r²SCAN gives LiCdScF6 (space group P-31c, #163) a calculated smallest direct gap of 6.33 eV.

r²SCAN predicts that Ba2Sr8Zn (space group C2/m, #12) has a Bader partial charge averaged over Ba sites of 0.52 e, a Bader partial charge averaged over Sr sites of 0.17 e and a Bader partial charge averaged over Zn sites of -2.43 e.

r²SCAN gives TaNi9Sb2 (space group P4/mmm, #123) a Ni–Ni nearest-neighbor distance of 2.55 angstrom, a Ta–Ni nearest-neighbor distance of 2.55 angstrom and a Ni–Sb nearest-neighbor distance of 2.59 angstrom.

r2SCAN+rVV10 gives RbAgNdCl5 (space group C2/c, #15) (remark: 4f levels left out) a calculated E_gap of 3.76 eV.

r²SCAN predicts that Pd2CuAg (space group R3m, #160) has a zz component of the Cu electric-field-gradient tensor in its principal axis system of -2.04 ×10²¹ V/m², an asymmetry parameter of the electric field gradient at Cu of 0.00, a magnitude of the Cu quadrupole coupling constant of 10.8 MHz, a frequency of the uppermost Cu NQR line of 5.41 MHz, a zz component of the Ag electric-field-gradient tensor in its principal axis system of -2.67 ×10²¹ V/m² and an asymmetry parameter of the electric field gradient at Ag of 0.00.

r2SCAN+rVV10 shifted to the HSE06 gap predicts that BaThSb2 (space group R-3m, #166) has a calculated absorption onset relative to the band gap of 0.54 eV, a photon energy at which the direct absorption coefficient reaches 10 μm⁻¹ of 1.03 eV, a direct-transition absorption coefficient α(589 nm) of 34 per μm and a η_max of an ideal 0.5 μm thick solar cell (direct transitions only) of 3.0 %.

r²SCAN gives YMgAgIn (space group F-43m, #216) an elastic stiffness C11 of 83.7 GPa, an elastic stiffness C12 of 56.2 GPa and an elastic stiffness C44 of 40.6 GPa.

r2SCAN+rVV10 predicts that RbAc2I7 (space group Cmmm, #65) has a mean Bader atomic volume of rubidium of 35.8 Å^3, a mean Bader atomic volume of actinium of 26.3 Å^3 and a mean Bader atomic volume of iodine of 55.3 Å^3.

r2SCAN+rVV10 gives CeInSiS4 (space group P-1) a Si–S nearest-neighbor distance of 2.10 angstrom, a Ce–S nearest-neighbor distance of 2.85 angstrom and an In–S nearest-neighbor distance of 3.15 angstrom.

r2SCAN+U gives GdNi2O4 (space group C2/c, #15) a mh* along b of 6.5 mₑ, a mh* (3° from c*) of 8.6 mₑ and a mh* (3° from a) of 18 mₑ.

r²SCAN gives CsCoRhS3 (space group P21/m) a splitting between the top valence band and the next same-spin band of 0.00 eV.

r²SCAN predicts that ScNiRuSi2 (space group I-4m2, #119) has an ε″ (interband, 3 eV) of 11 and an ε″ (interband, 5 eV) of 8.2.

HSE06 gives BaLaAsO (space group Pmc2_1, #26) a calculated E_gap of 1.02 eV.

HSE06 gives Li3DyY2S6 (space group C2/m, #12) (remark: 4f levels left out) a calculated smallest direct gap of 3.40 eV.

r²SCAN gives AgCu3F9 (space group P21/m) a Cu–F nearest-neighbor distance of 1.85 angstrom and an Ag–F nearest-neighbor distance of 2.41 angstrom.

r²SCAN gives LaMg7Al5 (space group Imm2, #44) a ΔHf of -0.13 eV per atom.